First-principles data

Mn5FeCo6(0 1 0) surface (space group Cmmm), 17.9 Å slab | r²SCAN | density of states within about 0.2 eV of the Fermi energy: 0.705 states/eV per atom | near-EF spin polarization: 50.09 % | largest atomic spin magnetic moment: 3.664 μB
MgSc2B6 (space group P6/mmm), (10-10) surface, 14.0 Å film | HSE | density of states within about 0.2 eV of the Fermi energy: 0.167 states/eV per atom